- monoclinic Tl2Rh2USe6 [No. 12]: r2SCAN+rVV10 magnetization M 0.2 Bohr magnetons per atom
- cubic Ni3PtO [No. 221]: r²SCAN magnetization M 0.2 Bohr magnetons per atom
- monoclinic CsNiO2 [No. 12]: r2SCAN+U magnetization M 0.2 Bohr magnetons per atom
- K4AgPu3S8 [C2/m]: r2SCAN+rVV10 magnetization M 0.8 Bohr magnetons per atom
- KCu3O(SO4)2Cl [Pnma]: r²SCAN magnetization M 0.0 Bohr magnetons per atom
- tetragonal Zr5AlSn2 [No. 140]: r²SCAN magnetization M 0.1 Bohr magnetons per atom
- Zr6MoTe2 [P-62m]: r²SCAN magnetization M 0.1 Bohr magnetons per atom
- orthorhombic KGdMgTe3 [No. 63]: r2SCAN+rVV10 magnetization M 0.0 Bohr magnetons per atom
- triclinic Ac2FeNpO8 [No. 2]: r2SCAN+U magnetization M 0.2 Bohr magnetons per atom
- monoclinic C12H8Cl2N4Ni [No. 14]: r2SCAN+rVV10 magnetization M 0.1 Bohr magnetons per atom
- NbNi12Al3 [P4/mmm]: r²SCAN magnetization M 0.1 Bohr magnetons per atom
- rhombohedral Ba3Rh2IrO9 [No. 166]: r²SCAN magnetization M 0.1 Bohr magnetons per atom